Calculated properties

According to HSE06 hybrid DFT, O(i)-Sn(Ga) in IGZO in P2/m (Ga and Zn ordered in rows, charge 0, spin 1/2, about C1 symmetry, nucleus: Ga with 5 O at 1.84 to 2.06 Å, 1.84 Å from the atom with the most spin) (remark: this charge is never the stable one) has an e²qQ/h for ⁶⁹Ga of 12.7 MHz, a nuclear quadrupole coupling asymmetry η of 0.07, a site spin magnetisation (Voronoi-cell integration) of -0.002 electrons, a net s-electron spin within the atom's projector augmented-wave sphere of -0.003 electrons, a p-orbital spin population in the atom's PAW sphere of -0.001 electrons and a d contribution to the site's PAW-sphere spin magnetisation of 0.005 electrons.
At the RPBE level, a single Ni adatom on 1 ML pseudomorphic Ni/Cu(100) (remark: not checked against measurements; the added element's arrangement is assumed) shows an adatom migration barrier for hopping in the most favourable direction of 0.888 eV and an adatom–substrate atom exchange barrier of 0.383 eV.
According to r2SCAN on r2SCAN+rVV10 geometries, a C atom (in C2H3; bonded to 2 H and C, and to Ru of the surface) of reacted C2H2 (turned into C2H3 (with H from the slab, on Ru)) on (0001) surface of ruthenium with every fcc hollow occupied by one hydrogen atom (coverage 0.99 per nm²) (remark: other products may be lower) has a ground-state QTAIM charge of C of -0.12 e, a Bader charge of C with the core hole (hole charge included) of -1.19 e and a number of electrons gained by the adsorbate on core-hole formation from Bader analysis, which overestimates the charge transfer of 0.83.
At the r2SCAN+rVV10 level, the reaction Si-H + CH3OH → Si-OCH3 + H2 of one molecule with one Si-H bond in amorphous Si36N22C28H54 (SiCN:H, [H] = 39 at.%) (at one 1.5 Å bond picked as typical, with the attacked Si bonded to 1 H, 1 N and 2 C, and the leaving H to 1 Si) (remark: barely checked against measurements; the glass is a bond-switching model; probably about 0.2 eV too low, to judge by coupled cluster on molecules) shows a barrier height ΔE‡ relative to the infinitely separated molecule and glass of 1.40 eV and an E_TS − E(lowest state of the molecule beside the bond) of 2.00 eV.
According to RPBE//rev-vdW-DF2, the reaction NbCp(CO)4(g) + 11/3 SiH2I2(g) → NbSi2(s) + 5/3 SiI4(g) + 5/3 CH3CCH(g) + 4 CO(g) + 5/2 H2(g) + 2/3 HI(g) (remark: this method missed its lab check, putting depositions too far uphill) has a ΔE_el for the reaction of 4.26 eV, a Gibbs free energy of reaction at 200 °C and 1 bar partial pressure of each gas of 0.33 eV, a Gibbs free energy of reaction at 300 °C and 1 bar partial pressure of each gas of -0.43 eV and a Gibbs free energy of reaction at 400 °C and 1 bar partial pressure of each gas of -1.18 eV.
According to rev-vdW-DF2, the elementary step H2* → 2H* on Ir(111) in the presence of 7.8 CH* per nm² (1.03 nm² cell) (remark: a stray imaginary mode, so a lower structure may lie near; the saddle is mainly another motion than the bond's breaking) has a H···H distance in the TS, breaking bond of 0.78 Å, an absolute value of the transition-state imaginary frequency, frozen slab of 385 1/cm, a net atomic Bader charges summed over the adsorbate in the transition state of 0.02 e and a zero-point energy contribution to the forward activation barrier of 0.01 eV.
According to rev-vdW-DF2, the band of the Si-O stretch of OH bonded to Si (mixed with the motion of the slab's own bonds; the lower in wavenumber of 2 such; one mode per cell) at the reacting site after the step O-H* + SiMe3(NMe2) → O-SiMe2(NMe2)* + CH4 on amorphous SiO2 slab bearing 4.1 OH per square nanometer of surface (1.5 nm² cell) (remark: one small patch, and a learned potential made the glass; the product may have lower forms) has a bond length averaged over the stretching bonds of 1.638 Å.
According to ωB97M-V//r2SCAN+rVV10, the reaction Zr(NMe2)4 → Zr(NMe2)3* + NMe2* (Zr(NMe2)4 = tetrakis(dimethylamido)zirconium) at a full inhibitor layer of (dimethylamino)trimethylsilane (bound by SiMe3(NMe2) + H* → SiC3H9* + C2H7N; 3.0 per nm²) on m-ZrO2(-111) hydroxylated with 4.5 bridging OH nm⁻² (1.33 nm² cell) (remark: not checked against measurements; a higher saddle may lie on the way; from a constrained structure, not a true saddle) has a ΔE‡ relative to the separated reactants of 2.44 eV, a transition-state energy relative to the adsorbed state of 3.24 eV and an E_TS(inhibited) − E_TS(uninhibited), each at its best site of 4.33 eV.